Simulation summary

intermetallic MnFeCo4Sn2 in P4/mmm by DFT-r2SCAN => ρ 9.20 g/cc, decomposition energy (negative if stable) 12 meV per atom, cohesive energy E_c 4.28 eV per atom, DOS at the Fermi level 0.21 per eV per atom
Co3V2O9 (cobalt vanadium oxide) in P-1 by DFT-r2SCAN => largest atom-resolved magnetic moment 2.28 Bohr magnetons, saturation magnetization 0.00 T, E(lowest non-FM order) − E(FM) -10 meV per magnetic atom
tetragonal O3PbV by DFT-r2SCAN => ρ 7.44 g/cc, decomposition energy (negative if stable) 25 meV per atom, cohesive energy E_c 5.33 eV per atom
lutetium tantalate (LuTaO4) in P4/nbm by DFT-r2SCAN => ρ 9.97 g/cc, cohesive energy E_c 7.45 eV per atom [expt.: LuTaO4 (phase not stated): density 9.75 g/cm³]
Ca2Cr2O5 (calcium chromium oxide) in Ima2 by DFT-r2SCAN => largest atom-resolved magnetic moment 2.30 Bohr magnetons, saturation magnetization 0.00 T, E(lowest non-FM order) − E(FM) -50 meV per magnetic atom
KCrMoF7 (potassium chromium molybdenum fluoride) in Cm by r²SCAN+U => largest atom-resolved magnetic moment 2.30 Bohr magnetons, saturation magnetization 0.00 T, E(lowest non-FM order) − E(FM) -28 meV per magnetic atom
Ca2Ni3F12 (calcium nickel fluoride) in P312 by r²SCAN+U => average volume per atom 13.0 Å3/atom
Ru3Ga2Ge3 (ruthenium gallium germanide) in P-4n2 by DFT-r2SCAN => ρ 9.23 g/cc, decomposition energy (negative if stable) 1 meV per atom, cohesive energy E_c 4.89 eV per atom